At the r²SCAN level, (Be, Zr)-codoped w-AlN with Be on 8.33% and Zr on 8.33% of cation sites (zero stress, one Al40Be4Zr4N48 SQS supercell, coherent switching path through the planar layered-hexagonal structure) (remark: not checked against measurements) shows a switching barrier of 188.1 meV per formula unit, an energy of the reversed state relative to the start, with the dopants left in place of -5.0 meV per formula unit and a spontaneous polarization (half the charge switched along c) of 126.3 μC/cm². According to r²SCAN (VASP), magnesium on a gold site at a coherent twin boundary (CTB) on (111) in gold (Au) (Fm-3m, #225) has a relaxation volume (far from the fault) of -0.8 Å³.